Crystal; Symmetry; System; Theory; Remark; Result
rhombohedral AuBi2Sb (gold bismuth antimonide); R-3m, no. 166; (10-10) slab, 3.7 Å thick layer; HSE06 hybrid DFT; doubtful; density of electronic states g(E) within roughly 0.2 eV on either side of the Fermi level 0.359 states/eV per atom
B2 cobalt monoaluminide; Pm-3m, no. 221; Co-site Cu, 1 in every 16 substituted; optB88-vdW; -; density of electronic states g(E) within roughly 0.4 eV on either side of the Fermi level 0.511 states/eV per atom
triclinic In3Ga2Al2As7 (indium gallium aluminum arsenide); P1, no. 1; neutral Ga self-interstitial, 28 atoms/cell; r2SCAN meta-GGA; -; "calculated maximum gap around the Fermi energy 0.509 eV; calculated E_LUMO − E_HOMO 0.000 eV"
monoclinic Ag2Cr2SnS6 (silver chromium tin sulfide); C2/m, no. 12; (110) slab, 10.3 Å thick layer; DFT (PBEsol); -; net magnetization 0.55 μB per atom
HfNbIn; I4mm; neutral In vacancy, 27-atom cell; r²SCAN+D3(BJ); -; density of electronic states g(E) within roughly 0.4 eV on either side of the Fermi level 0.788 states/eV per atom
monoclinic intermetallic Ta2Mo; C2/m, no. 12; Mo-site Fe, 1 in every 12 substituted; OFR2; doubtful: it includes the strain energy of another functional's geometry; ΔE_sub 0.44 eV
tetragonal Li2RaSiS4; I-42m, no. 121; -; DSH; -; "calculated maximum gap around the Fermi energy 4.577 eV; calculated E_LUMO − E_HOMO 4.577 eV"
Ta6VFe; I4/mmm; (100) surface, 8.9 Å film; GAM; -; density of electronic states g(E) within roughly 0.2 eV on either side of the Fermi level 1.112 states/eV per atom